Calculated properties

- CoRuPd4Al6 [I4/mmm, no. 139]: MACE-MPA-0 (machine-learned potential) (remark: doubtful: the cell and its end members may not have kept one structure) mixing energy relative to CoPd2Al3 and RuPd2Al3 in the P4/mmm structure 1.482 meV per atom